MoB2O6 in Pmn21 by r²SCAN+U+rVV10 → density 3.46 g/cm³, energy above competing phases 43 meV/atom
CsHf3ZrN5 in R3m, No. 160 by r²SCAN+rVV10 → density 10.03 g/cm³, energy above competing phases 44 meV/atom, cohesive energy 6.81 eV/atom, states at Fermi level 0.18 per eV per atom
MoIrPd in P2/m, No. 10 by r²SCAN → density 14.77 g/cm³, energy above competing phases 23 meV/atom, cohesive energy 5.84 eV/atom, states at Fermi level 0.89 per eV per atom
RbAlTiO4 in Pna21 by r²SCAN+rVV10 → density 3.21 g/cm³, energy above competing phases 26 meV/atom, cohesive energy 6.06 eV/atom